{"formula": "Ag₂BaCl₆Rb₂", "sg": "C2/m, monoclinic", "xc": "r2SCAN+rVV10 shifted to the HSE06 gap", "direct absorption edge (α = 1 μm⁻¹) [eV]": 4.77, "calculated offset of the absorption onset above the band gap [eV]": 0.37, "direct absorption edge (α = 10 μm⁻¹) [eV]": 5.58, "direct contribution to the absorption coefficient at 589 nm [per μm]": 0.00, "ideal solar cell efficiency η (thickness L = 0.5 μm, direct absorption) [%]": 0.0}
{"formula": "Ba₄Hf₃O₁₂Ti", "sg": "Amm2, orthorhombic", "xc": "r2SCAN shifted to the HSE06 gap", "direct absorption edge (α = 1 μm⁻¹) [eV]": 4.99, "calculated offset of the absorption onset above the band gap [eV]": 0.48, "direct absorption edge (α = 10 μm⁻¹) [eV]": 5.40, "direct contribution to the absorption coefficient at 589 nm [per μm]": 0.00, "ideal solar cell efficiency η (thickness L = 0.5 μm, direct absorption) [%]": 0.0}
{"formula": "hexagonal BaO₃Ti", "xc": "r2SCAN shifted to the HSE06 gap", "direct absorption edge (α = 1 μm⁻¹) [eV]": 3.65, "calculated offset of the absorption onset above the band gap [eV]": 0.34, "direct absorption edge (α = 10 μm⁻¹) [eV]": 4.19, "direct contribution to the absorption coefficient at 589 nm [per μm]": 0.00, "ideal solar cell efficiency η (thickness L = 0.5 μm, direct absorption) [%]": 0.8}
{"formula": "Na3AmCl6", "sg": "R3", "xc": "r2SCAN+rVV10 shifted to the HSE06 gap", "direct absorption edge (α = 1 μm⁻¹) [eV]": 3.12, "calculated offset of the absorption onset above the band gap [eV]": 0.03, "direct absorption edge (α = 10 μm⁻¹) [eV]": 4.83, "direct contribution to the absorption coefficient at 589 nm [per μm]": 0.00, "ideal solar cell efficiency η (thickness L = 0.5 μm, direct absorption) [%]": 0.7}